We ran LAK on r2SCAN geometries on an H atom (neighbours Ga at 1.67 Å (which has 3 O), In at 2.04 Å (5 O), In at 2.40 Å (5 O); nearest O at 2.52 and 2.59 Å) at an O vacancy holding two H (charge +2; as one H on metal and a hydroxyl; the missing O was bonded to 2 In and 1 Ga; nearest metals Ga at 1.9 Å, In at 2.0 Å, In at 2.3 Å, Ga at 3.3 Å and Zn at 3.6 Å) in InGaZnO₄ quenched into the amorphous state at 3 K ps⁻¹ (remark: such values missed their lab check, which had only other elements; a learned potential made the glass) and found that its quadrupolar coupling C_Q(²H) is 0.061 MHz and its quadrupolar asymmetry parameter η_Q is 0.45.